Calculated properties

scheelite-type YVO$_{4}$ (space group I4$_{1}$/a), positive charge carriers (holes) / HSE06 with spin–orbit coupling / Seebeck coefficient at 900 K (doping 1e+18 per cm³): 856 μV/K / Seebeck coefficient at 900 K (doping 1e+19 per cm³): 657 μV/K / Seebeck coefficient at 900 K (doping 1e+20 per cm³): 459 μV/K / Seebeck coefficient at 900 K (doping 1e+21 per cm³): 262 μV/K
MnSc$_{2}$VO$_{6}$ (space group P1), at 300 K / r2SCAN+U / frequency below which heat is carried (50%): 72 cm-1 / frequency below which heat is carried (90%): 182 cm-1